Calculated properties

Crystal & Case & Functional & Remark & Result \\
\hline
CO$_2$/m-HfO$_2$($\bar{1}$11) (clean surface) & associative (non-dissociative) adsorption at 0.76 nm⁻² & rev-vdW-DF2//r2SCAN+rVV10 & - & adsorption energy E$_{ads}$ (negative = exothermic) -1.08 eV \\
ZnF2 adsorbed on Mo(110) & - & optB88-vdW//rev-vdW-DF2 & the same calculation in rev-vdW-DF2 missed its lab check; an adsorbate has partly split; some starts fell apart, so it may be short-lived & E$_{ads}$ (negative if bound) -2.80 eV; reaction energy of formation from solid zinc, gaseous HF and gaseous H$_2$ -2.49 eV \\